crystal	symmetry	case	functional	remark	result
gaseous CoHI(CO)2(NO)	-	-	PW6B95-D3(BJ)//ωB97X-D3(BJ)	spin-contaminated	triplet energy relative to the singlet state 43.7 kJ mol⁻¹
3C-SiC (F-43m) with Ga on 1.56% of the Si sites (7.6×10²⁰ cm⁻³)	-	periodic array of neutral dopants, at the undoped r2SCAN lattice, no spin-orbit coupling	TASK on r2SCAN geometries	not checked against measurements	ΔE on doping of the lowest split VBM level -0.325 eV; spectral weight carried by the lowest component of the split valence band maximum 16 %; dopant-induced energy shift of the second-lowest-lying state split from the valence-band edge 0.108 eV; share of the valence-band-edge spectral weight in the second-lowest split level 83 %
amorphous Si3N4 with surface densities of 4.3 NH2 and 4.3 NH per nm²	-	reaction [C2F3O2]* + MoO2Cl2 → Cl* + [C2F3O2]MoO2Cl at a full inhibitor layer of CF3COOH (bound by CF3COOH + NH2* → C2O2F3* + NH3; 3.4 per nm²), less one molecule per cell,, surface cell area 1.16 nm²	ωB97M-V//r2SCAN+rVV10	not checked against measurements; its edge-sharing tetrahedra may be unusually reactive; one patch of a glass that a learned potential made; the slab has a lower form	saddle-point energy relative to the isolated reactants 0.94 eV; transition-state energy relative to the adsorbed state 1.91 eV; ΔEr for forming the adsorbed products from the non-interacting reactants -0.03 eV; reaction energy including product desorption, relative to the separated reactants 0.66 eV
amorphous indium-gallium oxide (1:1 In:Ga)	-	O atom (bonded to 1 In and 3 Ga; 2.71 Å from the defect) at interstitial H (charge -1; as H on metal; nearest metals Ga at 1.6 Å, Ga at 2.5 Å, Ga at 2.5 Å, In at 2.9 Å and Ga at 3.2 Å)	LAK on r2SCAN geometries	such values missed their lab check; a learned potential made the glass; usually not the lowest form at this charge; the sign means little, as η is near 1	¹⁷O quadrupolar coupling constant C_Q 2.64 MHz
perovskite CaTiO3:Hf (4 Hf_Ti per 8 f.u.)	-	single stress-free SQS cell, P1, axes apc ≤ bpc ≤ cpc	PBEsol	the same calculation in PBEsol on the r2SCAN+rVV10 structure missed its lab check	electronic contribution to the permittivity along a 5.03; ε^∞_bb 5.08; high-frequency dielectric constant along c 5.08
La2Pd2Pb	P4/mbm	r2SCAN structure	LAK	-	⟨vF⟩ 5.23 ×10⁵ m/s
alpha-Al2O3	-	Al-site Ge paired with the O vacancy (GeAl–VO), charge +1, atom: Ge with 5 O at 1.91 to 2.43 Å, part of the defect	r2SCAN ΔSCF	such values missed their lab check	Ge 2p BE shift referenced to the germanium-on-aluminum defect with charge +1 -0.97 eV; initial-state Ge 2p binding-energy shift with respect to the Ge_Al defect with charge +1 -0.56 eV; final-state contribution to the Ge 2p core-level shift relative to Ge on the Al site in charge state +1 -0.41 eV
otherwise H-covered Si(001)-2×1, with its top layer of Ge	-	reaction GeH2* → Ge* + H2(g) (elimination from an adsorbed fragment; the group's H leaves with one of its own H atoms) bridging neighbouring atoms of two dimers in one row (Ge and Ge), 2.36 nm² cell	r2SCAN+rVV10	not checked against measurements	net reaction energy to the desorbed, separated products 0.56 eV; pre-desorption reaction energy (to adsorbed products) 0.54 eV; energy cost of desorbing the gaseous product from the surface 0.02 eV
otherwise H-covered Ge (001)-2×1 surface with −3.0% in-plane lattice strain	-	reaction Cl* + H* → HCl(g) (recombinative desorption; both atoms leave one Ge atom) with both atoms from the first of two neighbouring top atoms that aren't dimerised (GeH-Cl and GeH-H), 2.41 nm² supercell	transition-state theory on rev-vdW-DF2//r2SCAN+rVV10	r2SCAN+rVV10 missed its lab check on barriers	base-10 logarithm of the barrier-crossing rate constant in s⁻¹ at 300 °C 0.3; base-10 logarithm of the barrier-crossing rate constant in s⁻¹ at 400 °C 2.4; base-10 logarithm of the barrier-crossing rate constant in s⁻¹ at 500 °C 3.8
baddeleyite (ZrO2)	-	Zr-site Y (YZr)	r2SCAN with HSE06 band edges	a further charge may be stable; this method missed its lab check	only stable charge state -1 e
an isolated pair of neutral Kr and Xe atoms	-	lowest electronic state found, classical scattering by the repulsive part of the potential, by centre-of-mass energy	scalar-relativistic ωB97M-V	the same calculation in r2SCAN missed its lab check on noble gases' repulsion below 80 eV	momentum-transfer cross section at 100 eV 6.05 Å²; momentum-transfer cross section at 300 eV 3.54 Å²; momentum-transfer cross section at 1000 eV 1.87 Å²; momentum-transfer cross section at 3000 eV 0.973 Å²
gaseous Zr(OH)2	-	name: dihydroxozirconium	ωB97M-V//ωB97X-D3(BJ)	not checked against measurements; a ground state's spin is unsure	adiabatic ionization potential 6.05 eV; vertical electron affinity (VEA) 0.56 eV; adiabatic electron affinity Eea 0.65 eV